DFT results

compound & space group & functional & remark & mixing enthalpy with respect to Cm Cs2NH5 and Cm K2NH5 [meV/atom] \\
\hline
KCsNH5 & Cm, #8 & DFT (PBEsol) & doubtful: the cell and its end members may not have kept one structure & 5.663 \\